compound	system	functional	calculated lowest direct bandgap [eV]
cristobalite-type BAsO4	-3% biaxial strain in the (001) plane	HSE06@PBE	6.728